- pair of neutral Ar and Sr atoms in vacuum, lowest-energy state found, with respect to the isolated atoms: scalar-relativistic Hartree-Fock (remark: not checked against measurements) interatomic potential at 1.2 Å 73.51 eV, interatomic potential at 1.3 Å 53.37 eV, interatomic potential at 1.4 Å 38.73 eV, interatomic potential at 1.5 Å 28.27 eV, interatomic potential at 1.6 Å 20.64 eV, interatomic potential at 1.8 Å 10.93 eV
- an isolated pair of neutral Ar and Ba atoms, lowest electronic state found, relative to the separate atoms: scalar-relativistic MP2 (remark: not checked against measurements) interatomic potential at 0.4 Å 3188.2 eV, interatomic potential at 0.45 Å 2326.3 eV, interatomic potential at 0.5 Å 1744.1 eV, interatomic potential at 0.6 Å 1005.0 eV, interatomic potential at 0.7 Å 612.4 eV, interatomic potential at 0.8 Å 400.3 eV